Calculated properties

[evGW@r2SCAN] Cu4Zr2Te5S (Cm), +4.5% biaxial strain in the (001) plane, other dimensions held: theoretical minimum direct energy gap = 1.051 eV